DFT results

At the revTPSS level, Cs2HfCl4Br2 (space group C2/m) (remark: doubtful: it includes the strain energy of another functional's geometry) shows a formation enthalpy of -1.97 eV per atom.

According to HSE12s, Hf_Sc in SrMgSc2Au4 (space group R-3m) (substituted fraction x = 1/8) has an average DOS within approximately ±0.4 eV of the Fermi level of 0.508 states/eV per atom.

At the DFT-PBEsol level, the (100) face of strontium lanthanum gallate (space group I4mm) (thickness t = 3.8 Å) shows a surface formation energy of 0.93 J/m^2.

At the DFT-r2SCAN level, a neutral Au-on-Rh antisite in Sc3RhAu2 (space group P4/mmm) (24-atom cell) shows an average nearest-neighbor outward relaxation at the defect site of 0.045 Å and a maximum atomic displacement in the host lattice of 0.058 Å.

At the DFT-PBEsol level, VPO4F (space group C2/c) shows a lattice parameter along the a axis of 7.160 Å, a unit-cell parameter b of 7.221 Å and a unit-cell edge length c of 7.175 Å.

According to BLYP, Ti2TaNbAl10Hg2 (space group P4mm) (middle pair) (remark: doubtful: it includes the strain energy of another functional's geometry) has a pairwise interaction energy ΔE_int (positive = repulsive) of -0.627 eV.

At the BEEF-vdW level, Mo_Nb× (site 3 of 3) in Nb3Mo4 (space group R3m) (28-atom host supercell) shows an average DOS within approximately ±0.4 eV of the Fermi level of 0.571 states/eV per atom.

According to DFT (LDA), the (111) surface of Ni2As (space group Fm-3m) (15.6 Å film) has a work function of 4.86 eV.

According to SevenNet-l3i5 (machine-learned potential), Ti2Rh5Si (space group Pbam) has a bulk modulus of 203 GPa.

According to optB86b-vdW, a (010) surface slab of SrAu2AgGe (film thickness ca. 9 Å, Miller indices {100} in the underlying tetragonal lattice, Pb substitution at the outermost Ge positions) has a work function of 3.70 eV.

According to DFT-HSE06, Va_V× in VMo2 (space group Cmcm) (molybdenum-rich, 36 atoms/cell) (remark: doubtful: it includes the strain energy of another functional's geometry) has an E_form of 4.12 eV.

According to PET-MAD-S 1.6 (machine-learned potential), Mg_Li (site 2 of 5) in Li4TeO5 (space group P-1) (substituted fraction x = 1/16) has an energy of substitution of -1.14 eV.